* trigonal BaNiPoO6 [P312]: r2SCAN+rVV10 ρ 6.19 g/cm^3, cohesive energy per atom 4.40 eV per atom
* CsCl-type LaAg [Pm-3m]: r2SCAN ρ 7.37 g/cm^3, formation energy with respect to competing phases 8 meV/atom, cohesive energy per atom 3.66 eV per atom, total density of states (TDOS) at E_F 0.75 per eV per atom
* CaScRh2 [Fm-3m]: PBE ρ 6.65 g/cm^3, formation energy with respect to competing phases 86 meV/atom, cohesive energy per atom 4.97 eV per atom, total density of states (TDOS) at E_F 0.35 per eV per atom
* monoclinic LaNCl [C2/m]: r2SCAN+rVV10 ρ 4.82 g/cm^3, formation energy with respect to competing phases 77 meV/atom, cohesive energy per atom 5.49 eV per atom
* hexagonal PrNb6Sn6 [P6/mmm]: r2SCAN ρ 8.32 g/cm^3, formation energy with respect to competing phases -24 meV/atom, total density of states (TDOS) at E_F 0.19 per eV per atom
* Ta3Ni4Sn4 [I-42m]: r2SCAN ρ 10.00 g/cm^3, formation energy with respect to competing phases 59 meV/atom, cohesive energy per atom 5.23 eV per atom, total density of states (TDOS) at E_F 0.59 per eV per atom
* trigonal LaCuZnAs2 [P3m1]: r2SCAN ρ 6.56 g/cm^3, cohesive energy per atom 3.86 eV per atom
* cubic thorium monotelluride [Fm-3m]: r2SCAN ρ 9.46 g/cm^3, cohesive energy per atom 5.27 eV per atom, total density of states (TDOS) at E_F 0.811 per eV per atom; vs measured: ThTe (CsCl type, Pm-3m): density = 10.63 g/cm³ (X-ray density)
* tetragonal NbRuBi [I4/mmm]: r2SCAN+rVV10 ρ 10.21 g/cm^3, cohesive energy per atom 5.34 eV per atom, total density of states (TDOS) at E_F 0.479 per eV per atom
* Cs2ZnO2 [P21/c]: r2SCAN ρ 4.95 g/cm^3, formation energy with respect to competing phases 40 meV/atom, cohesive energy per atom 3.10 eV per atom
* CaThGe3 [Immm]: PBEsol ρ 7.04 g/cm^3, total density of states (TDOS) at E_F 0.27 per eV per atom
* cubic Zr2CoNi [Fm-3m]: r2SCAN ρ 7.58 g/cm^3, formation energy with respect to competing phases 85 meV/atom, cohesive energy per atom 5.49 eV per atom, total density of states (TDOS) at E_F 0.79 per eV per atom
* orthorhombic Li2BaI4 [Pnma]: r2SCAN+rVV10 ρ 4.63 g/cm^3, formation energy with respect to competing phases 20 meV/atom, cohesive energy per atom 3.27 eV per atom
* Cs3Sr2Al10Ge2 [I4/mmm]: r2SCAN+rVV10 ρ 3.09 g/cm^3, cohesive energy per atom 3.27 eV per atom
* tetragonal Na2TaIrSb2 [P-4m2]: r2SCAN+rVV10 ρ 8.19 g/cm^3, formation energy with respect to competing phases 260 meV/atom, cohesive energy per atom 4.24 eV per atom, total density of states (TDOS) at E_F 0.48 per eV per atom
* hexagonal Ag3Hg3Sn4O12 [P-62m]: r2SCAN ρ 7.61 g/cm^3, formation energy with respect to competing phases 131 meV/atom, cohesive energy per atom 3.62 eV per atom, total density of states (TDOS) at E_F 0.22 per eV per atom
* TiVS4 [C2/m]: r2SCAN+rVV10 ρ 3.41 g/cm^3, formation energy with respect to competing phases 34 meV/atom, cohesive energy per atom 4.95 eV per atom, total density of states (TDOS) at E_F 0.30 per eV per atom
* orthorhombic V3GeN [Cmcm]: r2SCAN ρ 6.78 g/cm^3, formation energy with respect to competing phases 15 meV/atom, cohesive energy per atom 5.34 eV per atom, total density of states (TDOS) at E_F 0.73 per eV per atom
* orthorhombic Pd3Bi [Pmma]: r2SCAN ρ 12.69 g/cm^3, formation energy with respect to competing phases -2 meV/atom, cohesive energy per atom 3.89 eV per atom, total density of states (TDOS) at E_F 0.43 per eV per atom
* tetragonal Ca2ZnGe2OS6 [P-421m]: r2SCAN ρ 3.22 g/cm^3, formation energy with respect to competing phases -10 meV/atom, cohesive energy per atom 4.22 eV per atom
* cubic AcAuPb [F-43m]: r2SCAN ρ 11.04 g/cm^3, formation energy with respect to competing phases -57 meV/atom, cohesive energy per atom 4.08 eV per atom, total density of states (TDOS) at E_F 0.03 per eV per atom
* orthorhombic AcNiGe2 [Pmmn]: r2SCAN ρ 8.60 g/cm^3, formation energy with respect to competing phases 30 meV/atom, cohesive energy per atom 4.68 eV per atom, total density of states (TDOS) at E_F 0.47 per eV per atom
* rhombohedral CdAl2O(BO3)2 [R32]: r2SCAN+rVV10 ρ 3.28 g/cm^3, formation energy with respect to competing phases 54 meV/atom, cohesive energy per atom 6.14 eV per atom
* orthorhombic SmNi4Si [Cmmm]: r2SCAN ρ 8.43 g/cm^3, formation energy with respect to competing phases -52 meV/atom, total density of states (TDOS) at E_F 0.63 per eV per atom
* orthorhombic AcTlGe [Imma]: r2SCAN ρ 9.41 g/cm^3, formation energy with respect to competing phases 100 meV/atom, cohesive energy per atom 3.69 eV per atom, total density of states (TDOS) at E_F 0.26 per eV per atom
* InTiSBr5 [P2/m]: r2SCAN+rVV10 ρ 4.27 g/cm^3, formation energy with respect to competing phases 21 meV/atom, cohesive energy per atom 3.44 eV per atom
* NaYTiO4 [P-421m]: r2SCAN ρ 4.25 g/cm^3, formation energy with respect to competing phases 16 meV/atom, cohesive energy per atom 6.30 eV per atom
* tetragonal LiY2Ru [P4/mmm]: r2SCAN+rVV10 ρ 5.04 g/cm^3, formation energy with respect to competing phases 22 meV/atom, cohesive energy per atom 4.46 eV per atom, total density of states (TDOS) at E_F 0.56 per eV per atom
* CsCl-type AuZn: r2SCAN ρ 13.96 g/cm^3, formation energy with respect to competing phases 10 meV/atom, cohesive energy per atom 2.67 eV per atom, total density of states (TDOS) at E_F 0.23 per eV per atom
* trigonal CdBr [P-3m1]: r2SCAN+rVV10 ρ 5.24 g/cm^3, formation energy with respect to competing phases 72 meV/atom, cohesive energy per atom 2.10 eV per atom
* tetragonal LiLuO2 [I41/amd]: r2SCAN ρ 7.43 g/cm^3, formation energy with respect to competing phases 8 meV/atom, cohesive energy per atom 6.03 eV per atom
* BaTiSi3O9 [P-6c2]: r2SCAN ρ 3.66 g/cm^3, formation energy with respect to competing phases -22 meV/atom, cohesive energy per atom 6.51 eV per atom; vs measured: density = 3.6 g/cm³ (298 K)